Calculated properties

r2SCAN meta-GGA gives La$_3$Ga$_2$ in I4/mmm, tetragonal (+1.5% biaxial strain in the (001) plane) a cell volume per atom of 28.6 Å³ per atom.

HISS predicts that HfWTi2Si4 in Pmm2 has a calculated E$_{gap}$ of 0.00 eV.

r2SCAN meta-GGA predicts that rock-salt MgSe in Fm-3m, cubic (+3.6% uniaxial strain along [001]) has an E$_{strain}$ of 7.717 meV per atom and a uniaxial normal stress (compression negative) of 3.161 GPa.

GGA-PBEsol gives Ga$_4$NAs$_2$Bi in I-42m, tetragonal a lowest zone-center optical phonon frequency (negative if imaginary) of 62.16 cm-1.